## zincblende indium phosphide [F-43m, cubic], antimony atom occupying an indium lattice site, charge 0, atom: Sb with 4 P at 2.65 to 2.70 Å, part of the defect
r²SCAN ΔSCF results
remark: such values missed their lab check, which had only other elements; one k-point can split like atoms by about 0.3 eV
Sb 3d BE shift referenced to the antimony-on-indium defect with charge +2: -1.76 eV
initial-state term of ΔEB(Sb 3d) (reference: Sb on the In site, defect charge +2): -1.77 eV
final-state screening term in ΔEB(Sb 3d) relative to Sb_In(q = +2): 0.01 eV

## diamond cubic Si [Fd-3m], N on Si's site next to Sb on Si's site, charge 0, atom: Sb with 3 Si at 2.54 to 2.55 Å and 1 N at 3.06 Å, part of the defect
HSE06 ΔSCF on r²SCAN geometries results
remark: such values missed their lab check, which had only other elements; one k-point can split like atoms by about 0.3 eV
Sb 3d BE shift referenced to the antimony-on-silicon defect with charge +1: -1.21 eV

## rutile tin dioxide [P4₂/mnm, tetragonal], complex of a missing oxygen atom and an antimony atom occupying a tin lattice site, charge +1, atom: Sb with 5 O at 2.07 to 2.13 Å, part of the defect
r²SCAN ΔSCF results
remark: such values missed their lab check, which had only other elements
Sb 3d BE shift referenced to the antimony-on-tin defect with charge +1: -1.19 eV
initial-state term of ΔEB(Sb 3d) (reference: Sb on the Sn site, defect charge +1): -0.88 eV
final-state screening term in ΔEB(Sb 3d) relative to Sb_Sn(q = +1): -0.31 eV